Simulation summary

Li₉Ti₂₀N₃₀ (space group C2/m) was studied in DFT-r2SCAN, where its bulk modulus equals 214 GPa.